First-principles data

According to harmonic transition-state theory on RPBE//rev-vdW-DF2, the reaction IrF6* → IrF5* + F* on Si-terminated IrSi(011) (axes b < a < c) precovered with 7.6 CH3 per nm² (1.57 nm² cell) (remark: the layer rearranges into a higher form than its reference, and a lower one may exist; may be too fast, as any rise to the separated fragments isn't counted) has a log10 of the forward rate constant in s⁻¹ (200 °C) of 6.6, a log10 of the forward rate constant in s⁻¹ (300 °C) of 7.5 and a log10 of the forward rate constant in s⁻¹ (400 °C) of 8.2.
At the harmonic transition-state theory on RPBE//rev-vdW-DF2 level, the reaction AlH(CH3)2* → AlH(CH3)* + CH3* on Al/Sc-terminated Al3Sc(111) precovered with 4.3 N(CH3)2 per nm² (1.16 nm² cell) (remark: the barrier may be far too high, as the path may not begin at the reactant's lowest pose; the surface itself rearranges) shows a log10 of the forward rate constant in s⁻¹ (200 °C) of -6.7, a log10 of the forward rate constant in s⁻¹ (300 °C) of -3.3, a log10 of the forward rate constant in s⁻¹ (400 °C) of -1.0 and a log10 of the reaction probability per collision from the gas (300 °C, if the layer doesn't block it) of -19.3.
According to harmonic transition-state theory on RPBE//rev-vdW-DF2, CH$_{3}$OH* → CH$_{3}$* + OH* on CO-precovered Ru(10$\bar{1}$5) (8.9 CO/nm²) (1.35 nm² cell) (remark: the layer rearranges into a higher form than its reference, and a lower one may exist; the search may have missed a lower arrangement of the layer; the reactant is unbound in this method, so this means little) has a log10 of the forward rate constant in s⁻¹ (200 °C) of -2.7, a log10 of the forward rate constant in s⁻¹ (300 °C) of 0.2 and a log10 of the forward rate constant in s⁻¹ (400 °C) of 2.2.
At the harmonic transition-state theory on rev-vdW-DF2 level, the reaction CuH* → Cu* + H* on Al/Cu-terminated η2-CuAl(001) (axes b < c < a) (remark: this method missed its lab check on barriers) shows a log10 of the forward rate constant in s⁻¹ (200 °C) of 3.0, a log10 of the forward rate constant in s⁻¹ (300 °C) of 4.8, a log10 of the forward rate constant in s⁻¹ (400 °C) of 6.1 and a log10 of the backward rate constant in s⁻¹ (300 °C, per site at unit coverages) of 9.1.
According to harmonic transition-state theory on RPBE//rev-vdW-DF2, the reaction Al(MeCp)I* → AlI* + (MeCp)* on Al-terminated D023-ZrAl3(110) has a log10 of the forward rate constant in s⁻¹ (200 °C) of 7.9, a log10 of the forward rate constant in s⁻¹ (300 °C) of 8.6, a log10 of the forward rate constant in s⁻¹ (400 °C) of 9.2 and a log10 of the backward rate constant in s⁻¹ (300 °C, per site at unit coverages) of 8.7.
At the harmonic transition-state theory on r2SCAN+rVV10//rev-vdW-DF2 level, the reaction MoO2(acac)2* + H* → MoO2(acac)* + Hacac* on Mo(321) (Hacac: acetylacetone (enol), acac: acetylacetonate) (remark: the same calculation in rev-vdW-DF2 missed its lab check on barriers; a lower path, on which other bonds change too, may exist; the barrier may be far too high, as the path may not begin at the reactant's lowest pose; only an estimate, as no saddle converged) shows a log10 of the forward rate constant in s⁻¹ (200 °C, per site at unit coverages) of -10.8, a log10 of the forward rate constant in s⁻¹ (300 °C, per site at unit coverages) of -6.5, a log10 of the forward rate constant in s⁻¹ (400 °C, per site at unit coverages) of -3.6 and a log10 of the backward rate constant in s⁻¹ (300 °C, per site at unit coverages) of -11.7.
According to harmonic transition-state theory on r2SCAN+rVV10//rev-vdW-DF2, AlHF$_{2}$* → AlF$_{2}$* + H* on the Al-terminated NiAl(100) surface (remark: the same calculation in rev-vdW-DF2 missed its lab check on barriers) has a log10 of the forward rate constant in s⁻¹ (200 °C) of 7.8, a log10 of the forward rate constant in s⁻¹ (300 °C) of 8.7, a log10 of the forward rate constant in s⁻¹ (400 °C) of 9.4, a log10 of the backward rate constant in s⁻¹ (300 °C, per site at unit coverages) of 8.8 and a log10 of the reaction probability per collision from the gas (300 °C) of 0.0.
At the harmonic transition-state theory on rev-vdW-DF2 level, the SiH$_{3}$Cl* → SiH$_{2}$Cl* + H* step on Si-terminated t-MoSi$_{2}$(112) at a (CH$_{3}$)$_{3}$CN precoverage of 2.4 nm⁻² (1.65 nm² cell) (remark: this method missed its lab check on clean surfaces' barriers) shows a log10 of the forward rate constant in s⁻¹ (200 °C) of 5.0, a log10 of the forward rate constant in s⁻¹ (300 °C) of 6.0, a log10 of the forward rate constant in s⁻¹ (400 °C) of 6.7, a log10 of the backward rate constant in s⁻¹ (300 °C, per site at unit coverages) of 0.2 and a log10 of the reaction probability per collision from the gas (300 °C, if the layer doesn't block it) of -6.4.
According to harmonic transition-state theory on rev-vdW-DF2, Al(CH3)2(Cp)* ⟶ Al(CH$_{3}$)$_{2}$* + (Cp)* on Al/Ir-terminated IrAl (110) (remark: this method missed its lab check on barriers; an adsorbate's ring lies on the surface, and has nearly left its metal) has a log10 of the forward rate constant in s⁻¹ (200 °C) of 7.5, a log10 of the forward rate constant in s⁻¹ (300 °C) of 8.6 and a log10 of the forward rate constant in s⁻¹ (400 °C) of 9.4.
At the harmonic transition-state theory on r2SCAN+rVV10//rev-vdW-DF2 level, TaCl* → Ta* + Cl* on Si-terminated TaSi$_{2}$(10$\bar{1}$2) with 15.7 Si/nm² preadsorbed (1.53 nm² cell) (remark: the same calculation in rev-vdW-DF2 missed its lab check on clean surfaces' barriers; an adsorbed state may be short-lived; the layer has a lower arrangement that the search missed; the surface itself rearranges; the layer rearranges into a higher form than its reference, and a lower one may exist; the layer is metastable; only an estimate, as no saddle converged) shows a log10 of the forward rate constant in s⁻¹ (200 °C) of 0.5, a log10 of the forward rate constant in s⁻¹ (300 °C) of 2.6 and a log10 of the forward rate constant in s⁻¹ (400 °C) of 4.0.
At the harmonic transition-state theory on rev-vdW-DF2 level, the dissociation step *CH$_{3}$C(O)$_{2}$CHC(C)O → *CH$_{3}$C(O)$_{2}$CHCO + *C on the (100) facet of Rh (remark: this method missed its lab check on barriers) shows a log10 of the forward rate constant in s⁻¹ (200 °C) of 5.0, a log10 of the forward rate constant in s⁻¹ (300 °C) of 6.5, a log10 of the forward rate constant in s⁻¹ (400 °C) of 7.6 and a log10 of the backward rate constant in s⁻¹ (300 °C, per site at unit coverages) of -2.9.
According to harmonic transition-state theory on rev-vdW-DF2, the formation of Ni(CH$_{2}$CHCH$_{2}$)(CH$_{2}$CHCH)* and H* from Ni(CH$_{2}$CHCH$_{2}$)$_{2}$* on the Ni/Si-terminated NiSi(111) slab with CH$_{2}$CHCH$_{2}$ preadsorbed at a surface density of 1.7 nm⁻² (1.16 nm² cell) (remark: this method missed its lab check on clean surfaces' barriers; the layer rearranges into a higher form than its reference, and a lower one may exist; may be too fast, as any rise to the separated fragments isn't counted) has a log10 of the forward rate constant in s⁻¹ (200 °C) of 6.5, a log10 of the forward rate constant in s⁻¹ (300 °C) of 7.7, a log10 of the forward rate constant in s⁻¹ (400 °C) of 8.6 and a log10 of the reaction probability per collision from the gas (300 °C, if the layer doesn't block it) of 0.0.
At the harmonic transition-state theory on RPBE//rev-vdW-DF2 level, the reaction Ni(CH$_{2}$CHCH$_{2}$)* → Ni* + CH$_{2}$CHCH$_{2}$* on Si-terminated NiSi$_{2}$(111) precovered with 7.8 Si per nm² (1.15 nm² cell) (remark: the surface itself rearranges; the saddle has no imaginary mode on a rigid slab; DFT didn't follow the whole path) shows a log10 of the forward rate constant in s⁻¹ (200 °C) of 3.0, a log10 of the forward rate constant in s⁻¹ (300 °C) of 5.0, a log10 of the forward rate constant in s⁻¹ (400 °C) of 6.4 and a log10 of the backward rate constant in s⁻¹ (300 °C, per site at unit coverages) of 2.8.
At the harmonic transition-state theory on r2SCAN+rVV10//rev-vdW-DF2 level, the reaction SiH2I2* → SiHI2* + H* on Si-terminated Mo3Si(110) precovered with 7.4 Br per nm² (1.35 nm² cell) (remark: the same calculation in rev-vdW-DF2 missed its lab check on clean surfaces' barriers; the layer rearranges into a higher form than its reference, and a lower one may exist; only an estimate, as no saddle converged) shows a log10 of the forward rate constant in s⁻¹ (200 °C) of 3.3, a log10 of the forward rate constant in s⁻¹ (300 °C) of 4.9 and a log10 of the forward rate constant in s⁻¹ (400 °C) of 6.0.
At the harmonic transition-state theory on rev-vdW-DF2 level, the reaction Hf(NH)Br* → Hf(HBr)N* on Hf/N-terminated HfN(100) (remark: this method missed its lab check on barriers; the path's real top is probably higher; only an estimate, as no saddle converged) shows a log10 of the forward rate constant in s⁻¹ (200 °C) of -21.6, a log10 of the forward rate constant in s⁻¹ (300 °C) of -15.4, a log10 of the forward rate constant in s⁻¹ (400 °C) of -11.1 and a log10 of the backward rate constant in s⁻¹ (300 °C) of 12.4.
At the harmonic transition-state theory on optB88-vdW//rev-vdW-DF2 level, the surface step Ti(CH$_{3}$)Cl$_{3}$* + H* → Ti(CH$_{3}$)Cl$_{2}$* + HCl* on the Si/Ti-terminated (131) surface of C54 TiSi$_{2}$, indexed with a < b < c (remark: the same calculation in rev-vdW-DF2 missed its lab check on barriers; the path's real top is probably higher; probably too high; only an estimate, as no saddle converged; a reactant or product has no intact minimum) shows a log10 of the forward rate constant in s⁻¹ (200 °C, per site at unit coverages) of -9.6, a log10 of the forward rate constant in s⁻¹ (300 °C, per site at unit coverages) of -5.3 and a log10 of the forward rate constant in s⁻¹ (400 °C, per site at unit coverages) of -2.3.
At the harmonic transition-state theory on rev-vdW-DF2 level, the reaction CHCHC* → CHC* + CH* on Ni-terminated δ-Ni2Si(100) (axes b < a < c) precovered with 15.3 Si per nm² (1.05 nm² cell) (remark: this method missed its lab check on clean surfaces' barriers; the surface itself rearranges) shows a log10 of the forward rate constant in s⁻¹ (200 °C) of -7.4, a log10 of the forward rate constant in s⁻¹ (300 °C) of -3.7, a log10 of the forward rate constant in s⁻¹ (400 °C) of -1.2 and a log10 of the backward rate constant in s⁻¹ (300 °C, per site at unit coverages) of -5.8.
At the harmonic transition-state theory on rev-vdW-DF2 level, Co(CH$_{3}$CH(CH$_{3}$)NCHCNCH(CH$_{3}$)CH$_{3}$)* dissociating to Co* + CH$_{3}$CH(CH$_{3}$)NCHCNCH(CH$_{3}$)CH$_{3}$* on CoSi$_{2}$(110) terminated by both Co and Si (remark: this method missed its lab check on barriers; an earlier saddle may be higher) shows a log10 of the forward rate constant in s⁻¹ (200 °C) of 10.0, a log10 of the forward rate constant in s⁻¹ (300 °C) of 10.5, a log10 of the forward rate constant in s⁻¹ (400 °C) of 10.8 and a log10 of the backward rate constant in s⁻¹ (300 °C, per site at unit coverages) of 5.1.
According to harmonic transition-state theory on RPBE//rev-vdW-DF2, the reaction TaCpN* + H* → TaN* + CpH* on N-terminated ε-TaN(10-11) (remark: the saddle is only one stage's, and another may be higher; DFT didn't follow the whole path) has a log10 of the forward rate constant in s⁻¹ (200 °C, per site at unit coverages) of -19.6, a log10 of the forward rate constant in s⁻¹ (300 °C, per site at unit coverages) of -14.0, a log10 of the forward rate constant in s⁻¹ (400 °C, per site at unit coverages) of -10.0 and a log10 of the backward rate constant in s⁻¹ (300 °C, per site at unit coverages) of 2.0.
According to harmonic transition-state theory on RPBE//rev-vdW-DF2, the elementary step SiHCl$_{3}$* → SiCl$_{3}$* + H* on the Si-terminated ZrSi$_{2}$(021) surface, axes c < a < b (remark: the reactant is unbound in this method, so this means little) has a log10 of the forward rate constant in s⁻¹ (200 °C) of 8.1, a log10 of the forward rate constant in s⁻¹ (300 °C) of 8.8 and a log10 of the forward rate constant in s⁻¹ (400 °C) of 9.3.
At the harmonic transition-state theory on r2SCAN+rVV10//rev-vdW-DF2 level, the reaction Al(EtCp)I2* → AlI2* + (EtCp)* on Al/Co-terminated CoAl(110) (remark: the same calculation in rev-vdW-DF2 missed its lab check on barriers; a bond is so stretched that an adsorbate may be little more than its pieces; an adsorbate's ring lies on the surface, and has nearly left its metal; the energy of spin polarization is rev-vdW-DF2's; the program warned about an electronic state; the barrier may be far too high, as the path may not begin at the reactant's lowest pose; the slab's lower magnetic state isn't used) shows a log10 of the forward rate constant in s⁻¹ (200 °C) of -4.0, a log10 of the forward rate constant in s⁻¹ (300 °C) of -0.9 and a log10 of the forward rate constant in s⁻¹ (400 °C) of 1.4.
At the harmonic transition-state theory on rev-vdW-DF2 level, the reaction SiH(CH3)3* → SiH(CH3)2* + CH3* on Ir(111) precovered with 1.9 hfac per nm² (1.61 nm² cell, hfac: hexafluoroacetylacetonate) (remark: this method missed its lab check on clean surfaces' barriers; the barrier may be too high, as the path starts above the reactants' lowest state; may be too fast, as any rise to the separated fragments isn't counted; further bonds break past the saddle) shows a log10 of the forward rate constant in s⁻¹ (200 °C) of -5.4, a log10 of the forward rate constant in s⁻¹ (300 °C) of -1.9, a log10 of the forward rate constant in s⁻¹ (400 °C) of 0.5 and a log10 of the reaction probability per collision from the gas (300 °C, if the layer doesn't block it) of -14.5.
According to harmonic transition-state theory on optB88-vdW//rev-vdW-DF2, the decomposition of chemisorbed or physisorbed AlClF$_{2}$ to surface-bound AlClF and F on Al/Ru-terminated RuAl(110) (remark: the same calculation in rev-vdW-DF2 missed its lab check on barriers) has a log10 of the forward rate constant in s⁻¹ (200 °C) of 7.7, a log10 of the forward rate constant in s⁻¹ (300 °C) of 8.7, a log10 of the forward rate constant in s⁻¹ (400 °C) of 9.4, a log10 of the backward rate constant in s⁻¹ (300 °C, per site at unit coverages) of 12.8 and a log10 of the reaction probability per collision from the gas (300 °C) of 0.0.
At the harmonic transition-state theory on RPBE//rev-vdW-DF2 level, the reaction TiO* → Ti* + O* on N/Ti-terminated TiN(100) shows a log10 of the forward rate constant in s⁻¹ (200 °C) of -10.1, a log10 of the forward rate constant in s⁻¹ (300 °C) of -6.1, a log10 of the forward rate constant in s⁻¹ (400 °C) of -3.3 and a log10 of the backward rate constant in s⁻¹ (300 °C, per site at unit coverages) of 11.6.